{"compound": "initially bare Al(111), after adsorbing 4.8 Br per nm²", "system": "0.83 nm² cell", "method": "RPBE//r²SCAN+rVV10", "remark": "a rebuilt layer, which a real surface needn't reach; r2SCAN+rVV10 missed its lab check on level shifts", "work function [eV]": 4.91, "change in work function from the unmodified surface [eV]": 0.89}